fluorine substituting for oxygen in amorphous InGaZnO4, n-type limit (E_F at the CBM), chemical potentials set by ½F2 and ½O2, original first shell of the O site: Zn at 1.96 Å, In at 2.03 and 2.08 Å / HSE06 (remark: a learned potential made the glass; not checked against measurements; one site in one model) / formation energy (charge +1) -0.93 eV
Mo(N(CH3)2) adsorbed on Si-terminated Mo3Si(110) precovered with 14.8 Si per nm², simulation cell of 1.35 nm² in the surface plane / r2SCAN+rVV10//rev-vdW-DF2 (remark: the same calculation in rev-vdW-DF2 missed its lab check on clean surfaces; the layer has a lower arrangement that the search missed) / formation energy (against Mo(s), CH4(g), NH3(g) and H2(g)) 1.10 eV / change in adsorption energy from the clean surface (positive if weaker) -0.86 eV
Si vacancy near the SiO2/Si(111) interface, 4-fold Si-coordinated site in Si, 4.9 Å away from interface 1, E_F = E_V(Si), μ from elemental Si / HSE06 (remark: one site in one model; a nearby site is lower; a lower state of another sort isn't counted; not checked against measurements) / formation energy (charge +1) 3.84 eV / formation energy (charge 0) 3.81 eV / formation energy (charge -1) 4.62 eV
O vacancy in the near-interface region of amorphous SiO2 on a single MoS2 layer, interface 2, 5.5 Å into a-SiO2, site CN = 2 (Si), ε_F at VBM of ML-MoS2, μ set by the O2 molecule / HISS (remark: one site in one model; not converged with the cell's size; not checked against measurements) / formation energy (charge +2) 7.03 eV
Al(iPr-amd) adsorbed on Al-terminated NiAl(100), iPr-amd: N,N'-diisopropylacetamidinate / r2SCAN+rVV10//rev-vdW-DF2 (remark: the same calculation in rev-vdW-DF2 missed its lab check) / formation energy (against Al(s), CH4(g), NH3(g) and H2(g)) 4.90 eV
CH3CH(CH2)CH3 adsorbate on D0₂₃-type ZrAl3(110), Al termination / optB88-vdW//rev-vdW-DF2 (remark: the same calculation in rev-vdW-DF2 missed its lab check) / formation energy (against CH4(g) and H2(g)) 1.93 eV
CHCHC* on Ir(100) / optB88-vdW//rev-vdW-DF2 (remark: the same calculation in rev-vdW-DF2 missed its lab check) / formation energy (against CH4(g) and H2(g)) 2.69 eV
interstitial H in amorphous In-Mg-Zn oxide (In:Mg:Zn = 3:1:2), mean over sites, Fermi level at the conduction band minimum, against ½H2 / DD-PBE0 (remark: a learned potential made the glass; not checked against measurements; some of its traps are shallow in r2SCAN, and may ionise in a larger cell) / formation energy (charge -1) 0.24 eV
Ge vacancy near the SiO2 interface with fully relaxed (001)-oriented Si0.25Ge0.75, interface 2, 9.0 Å on the Si0.25Ge0.75 side, 3 Ge + 1 Si coordination at the site, E_F = E_V of Si0.25Ge0.75, vs. Ge / HSE06 (remark: one site in one model; a nearby site is lower; a lower state of another sort isn't counted; not checked against measurements) / formation energy (charge 0) 3.57 eV / formation energy (charge -1) 3.74 eV
C2H5 adsorbed on the Rh(111) surface precovered with 3.0 × 10^14 CH2CHCH2/cm², simulation cell of 1.01 nm² in the surface plane / rev-vdW-DF2 (remark: this method missed its lab check on clean surfaces) / formation energy (against CH4(g) and H2(g)) 1.05 eV / change in adsorption energy from the clean surface (positive if weaker) 0.11 eV
a-In-Ga-Zn-O (In:Ga:Zn = 1:1:2) containing an F_i defect, at a site where it rests at charge -1 as a fluoride ion, with F bonded to Zn at 2.18 Å, Zn at 2.19 Å, In at 2.35 Å, Zn at 2.37 Å, Fermi level at the conduction band minimum, against ½F2 / DD-PBE0 (remark: a learned potential made the glass; not checked against measurements; one site in one model) / formation energy (charge -1) -3.58 eV
Al(CH3CH(CH2)CH3)(Me-amd) adsorbed on Al-terminated Ni2Al3(10-11), Me-amd: N,N'-dimethylacetamidinate / r2SCAN+rVV10//rev-vdW-DF2 (remark: the same calculation in rev-vdW-DF2 missed its lab check) / formation energy (against Al(s), CH4(g), NH3(g) and H2(g)) 4.33 eV
interstitial H near the HfSiO4/Si(001) interface, 0.1 Å into the Si from interface 1, the upper (001) face of Si against HfSiO4, bonded to 1 O at charge +1, bonded to 1 Si at charge -1, Fermi level at the VBM of Si, against H2 molecules / r2SCAN (remark: one site in one model; includes a wider rearrangement of the stack; not converged with the cell's size; not checked against measurements) / formation energy (charge +1) -0.20 eV
CH3O(ads) on F-precovered Mo(321) with an F areal density of 10.8 × 10^14 cm⁻², simulation cell of 1.11 nm² in the surface plane / r2SCAN+rVV10//rev-vdW-DF2 (remark: the same calculation in rev-vdW-DF2 missed its lab check on clean surfaces) / formation energy (against CH4(g), H2O(g) and H2(g)) -0.14 eV / change in adsorption energy from the clean surface (positive if weaker) 0.75 eV
SiH2I(ads) on (Co,Si)-terminated CoSi(100) (Si precoverage = 13.7 atoms/nm²), simulation cell of 1.17 nm² in the surface plane / r2SCAN+rVV10//rev-vdW-DF2 (remark: the same calculation in rev-vdW-DF2 missed its lab check on clean surfaces; the slab's lower magnetic state isn't used) / formation energy (against SiH4(g), HI(g) and H2(g)) -1.67 eV / change in adsorption energy from the clean surface (positive if weaker) 1.35 eV
interstitial-type C defect near the boundary of non-crystalline SiO2 on non-crystalline InGaZnO4, 1.4 Å into the amorphous InGaZnO4 from interface 2, bonded to 1 Ga + 2 O at charge +2, bonded to 2 O + 1 Zn at charge 0, Fermi level at the VBM of amorphous InGaZnO4, against graphite / HISS (remark: one site in one model; not converged with the cell's size; not checked against measurements) / formation energy (charge +2) -3.66 eV